Compound	Functional	E_form [eV per atom]
β-lutetium borate	r2SCAN+rVV10	-3.37